Calculated properties

We ran r2SCAN+rVV10 on Rb3Sc3NpS8 (R-3m) and found that its total magnetic moment per atom is 0.00 Bohr magnetons per atom.

We ran r²SCAN on La4Al3Si (Pmm2) and found that its Si-site V_zz is 1.36 ×10²¹ V/m² and its quadrupole asymmetry parameter for silicon is 0.76.

We ran r2SCAN+rVV10 on Cd3In2S6 (R3) and found that its average Bader charge of Cd is 0.91 e, its average Bader charge of In is 1.35 e and its average Bader charge of S is -0.91 e.

When Mg2NbRh3 (P4/mmm) is calculated with r²SCAN, the abs(C_Q) for Nb is 37.8 MHz and the maximum niobium nuclear quadrupole resonance (NQR) frequency is 6.31 MHz.

We ran r2SCAN+U on FeCr2Ti3(PO4)6 (P1) and found that its modulus of rigidity (G) is 50.8 GPa, its Young modulus is 134 GPa, its Poisson's ratio is 0.32, its density ρ is 3.26 g/cc, its bulk modulus (K) is 121 GPa and its universal elastic anisotropy (A_U) is 0.29.

When Sr2Cu4AuGe3 (P-4m2) is calculated with r²SCAN, the bare intraband plasma frequency ħω_p is 4.60 eV, the smallest principal value of unscreened ħω_p is 2.61 eV, the energy of the lowest plasmon mode is 13.11 eV, the −ε_1/ε_2 at 633 nm is 0.70, the solar absorptance at zero transmittance is 36 % and the visible transmittance T_vis at a film thickness of 10 nm is 37 %.

When ScMg2Rh2 (Cmmm) is calculated with r²SCAN, the average Bader volume of Sc is 9.8 Å³, the average Bader volume of Mg is 10.3 Å³ and the average Bader volume of Rh is 29.6 Å³.

We ran r2SCAN+U on RaSrMnAmO6 (F-43m) and found that its n(Mn 3d) per atom summed over filled states is 4.8, its occupied Mn 3d band center relative to the valence band maximum is -4.64 eV, its n(Am 6d) per atom summed over filled states is 1.6, its occupied Am 6d band center relative to the valence band maximum is -3.86 eV, its n(Am 5f) per atom summed over filled states is 5.9 and its occupied Am 5f band center relative to the valence band maximum is -1.63 eV.

We ran r2SCAN+rVV10 on La3IrSb (Pnma) and found that its DOS at the Fermi level (SOC included) is 0.54 per eV per atom.

When K3Zn2CoF9 (P-3m1) is calculated with HSE06, the maximum magnitude of the atomic-sphere moment μ(Co) is 2.65 μB.

When Ra2ZnGe2O7 (P-421m) is calculated with r²SCAN, the Ge-site V_zz is 8.55 ×10²¹ V/m², the quadrupole asymmetry parameter for germanium is 0.72, the abs(C_Q) for Ge is 40.5 MHz and the maximum germanium nuclear quadrupole resonance (NQR) frequency is 6.46 MHz.

We ran r²SCAN on Sr2Ni2Rh (Immm) and found that its ρλ figure of merit along the worst transport axis is 104 ×10⁻¹⁶ Ω m².

We ran r²SCAN on ZrV4B2 (Cmmm) and found that its spectral reflectance R(λ) at 450 nm is 55 %, its spectral reflectance R(λ) at 550 nm is 54 %, its spectral reflectance R(λ) at 633 nm is 52 % and its spectral reflectance R(λ) at 650 nm is 53 %.

When K3PaZr2Te6 (C2/m) is calculated with r2SCAN+rVV10, the E_form is -1.17 eV/atom.

We ran HSE06 on PtGeSe (P213) and found that its calculated smallest direct band-gap energy E_g,dir is 1.56 eV, its calculated fundamental gap including spin–orbit effects is 1.11 eV and its calculated smallest same-k valence-to-conduction gap with SOC is 1.55 eV.

We ran r²SCAN on K2Cu3(SeO3)4 (P-1) and found that its compression modulus is 28 GPa.